Calculated properties

## Eu$_{2}$Ca$_{4}$Sn$_{3}$Pb$_{5}$ (space group C2)
DFT (r2SCAN) results
density of electronic states g(E) within roughly 0.4 eV on either side of the Fermi level: 0.815 states/eV per atom
spin polarization near E$_{F}$: 48.81 %
maximum spin magnetic moment on a single atom: 6.970 Bohr magnetons
alloy formation enthalpy from the Immm parent compounds EuCa$_{2}$Sn$_{4}$ and EuCa$_{2}$Pb$_{4}$: 3.420 meV atom⁻¹